First-principles data

formula & system & theory & remark & binding energy (positive if bound) relative to interstitial H 4.0 Å into the amorphous SiO2 (Fermi level at the VBM of amorphous ZrO2) [eV] \\
\hline
missing O atom with H added, near the boundary of amorphous ZrO$_{2}$ on amorphous SiO$_{2}$ & 0.3 Å from interface 1 on the amorphous ZrO$_{2}$ side & HSE06 hybrid DFT & one site in one model; a lower structure may be missing; the passivant doesn't stay bonded at the defect; includes a wider rearrangement of the stack; not checked against measurements & 0.84 \\